{"compound": "interstitial Pb in amorphous SiO₂", "system": "charge +2, Fermi level at mid-gap, mean over cells' lowest sites", "method": "PBEsol on r2SCAN geometries", "remark": "not checked against measurements; a learned potential made the glass", "dissolution energy relative to bulk Pb [eV]": 2.26, "formation energy with μ_Pb set to the energy of an isolated Pb atom [eV]": -1.09}
{"compound": "gas-phase reaction WO2(OtBu)2 → WO2(OH)(OtBu) + Me2C=CH2", "method": "transition-state theory on r2SCAN-D4//ωB97M-V", "remark": "not checked against measurements", "log10 of the first-order rate coefficient at the high-pressure limit, in s⁻¹, at 200 °C": -3.8, "log10 of the first-order rate coefficient at the high-pressure limit, in s⁻¹, at 300 °C": -0.7, "log10 of the first-order rate coefficient at the high-pressure limit, in s⁻¹, at 400 °C": 1.5}
{"compound": "amorphous Al2O3 with 7.2 OH per nm²", "system": "reaction Mo(CO)6 → Mo(CO)5* + CO at a full inhibitor layer of 1,2,4-triazole (bound by triazole + OH* → C2H2N3* + H2O; 2.7 per nm²), less one molecule per cell,, 1.11 nm² cell, gas at 10 Pa", "method": "transition-state theory on rev-vdW-DF2//r2SCAN+rVV10", "remark": "not checked against measurements; one patch of a glass that a learned potential made; the slab has a lower form; with estimated vibrations", "log10(net TOF / s⁻¹) at 150 °C, without competing reactions": -10.1, "log10(net TOF / s⁻¹) at 250 °C, without competing reactions": -8.2, "log10(net TOF / s⁻¹) at 350 °C, without competing reactions": -6.9}
{"compound": "tetragonal (P42/nmc) HfO2 with Ba on 9.38% of the cation sites and compensating vacancies on 4.69% of the O sites", "system": "stress-free, one quasi-random Hf29Ba3O61 cell", "method": "r2SCAN+rVV10", "remark": "not checked against measurements; the tetragonal cell is distorted, and is tetragonal only on average", "BH [GPa]": 175, "shear modulus (Voigt–Reuss–Hill average) [GPa]": 60}
{"compound": "ferroelectric orthorhombic zirconium dioxide", "system": "Ce substituting for Zr", "method": "r2SCAN with HSE06 band edges", "remark": "less sure for a partly filled d or f shell; the carriers may be the host's own; a charge may not be stable; the host's gap may be too narrow; not checked against measurements", "transition level (0/2+) above Ev [eV]": 0.58, "transition level (0/2+) below Ec [eV]": 4.92}
{"compound": "gaseous [W(OEt)5]2", "method": "PBE0-D3(BJ)", "remark": "a ground state's spin is unsure", "ES − ET [kJ/mol]": -21.5}
{"compound": "reaction Ru(C6H6)(chd)* → Ru(cyclo[CH2CHCHCHCHCH])(C6H6)* + H* on Ru(0001) precovered with 5.0 O per nm²", "system": "1.59 nm² cell, chd: 1,3-cyclohexadiene", "method": "optB88-vdW//rev-vdW-DF2", "remark": "the same calculation in rev-vdW-DF2 missed its lab check on clean surfaces' barriers; any barrier to entering the layer is left out", "apparent activation barrier, referenced to the gas-phase reactant [eV]": -0.28}
{"compound": "potassium–lanthanum neutral-atom pair in isolation", "system": "lowest electronic state found, spin-unrestricted", "method": "scalar-relativistic r2SCAN", "⟨S**2⟩ at r = 2 Å": 2.03, "⟨S**2⟩ at r = 2.2 Å": 2.04, "⟨S**2⟩ at r = 2.4 Å": 2.07, "⟨S**2⟩ at r = 2.6 Å": 2.14, "⟨S**2⟩ at r = 2.8 Å": 2.22, "⟨S**2⟩ at r = 3 Å": 2.27}
{"compound": "vacuum-separated HfO₂ (001) slab containing 2 cation planes and constructed from the non-centrosymmetric orthorhombic structure (space group Pca2_1)", "system": "polar axis c, with 1 × (F⁻ added on the positive face and O replaced by F on the negative face) per 26 Å² cell, faces named by its polarization as cut", "method": "r2SCAN+rVV10", "remark": "not checked against measurements; the film left that phase as it relaxed, and what it became depends on the search", "average bond length of 4-fold coordinated O at the negative polar surface [Å]": 2.21, "⟨q_Bader⟩ of O bound to 4 cations at the P− face [e]": -1.34}
{"compound": "Ruddlesden–Popper (RP) compound Ba₂HfO₄", "system": "stress-free, space group I4/mmm, the ideal Ruddlesden-Popper cell's axes a ≤ b", "method": "DFT (PBEsol)", "remark": "the same calculation in r2SCAN+rVV10 missed its lab check", "polar soft-mode frequency ωSM along a [cm^-1]": 94, "b-axis soft-mode frequency [cm^-1]": 94, "frequency of the soft mode polarized along c [cm^-1]": 138, "soft-mode dielectric strength normalised to the sum over all polar phonons (E ∥ a)": 0.62, "proportion of the ionic dielectric response along b arising from the soft phonon": 0.62, "fraction of the c-axis ionic permittivity due to the soft mode": 0.36}
{"compound": "Ir(PF₃)₄ adsorbed on the Ir(111) surface", "method": "rev-vdW-DF2", "remark": "this method missed its lab check; some starts fell apart, so it may be short-lived", "ΔE_form (ref. Ir(s), HF(g), PH₃(g), H₂(g)) [eV]": -8.85}
{"compound": "RuAl (ruthenium aluminide)", "space_group": "Pm3̄m", "system": "(5 0 1) facet, unreconstructed, vicinal to Al-ended (100), lowest-energy edge termination in PBEsol at midway chemical potentials, whose least coordinated atom is Al with 6 neighbours, with 0.5 more Al atoms per period than the crystal and its terraces would have", "method": "LDA on rescaled PBEsol geometries", "remark": "not checked against measurements", "electron work function [eV]": 3.73}